DFT results

Within RPBE//r2SCAN+rVV10, the reaction H* → H(g) (desorption of a radical) at a surface Si atom at a step's edge on H-covered (0001̄) surface of the 4H polytype of SiC, with bilayer steps (2.62 nm² surface cell) (remark: not checked against measurements) is found to have a desorption energy of 3.68 eV.